First-principles data

monoclinic In₃PAsBi in Pm, #6, constrained to the In₃PAsSb lattice by HSE (remark: doubtful: the step to a band edge, which was taken from another method's bands, may not hold here) => computed electronic band gap 0.00 eV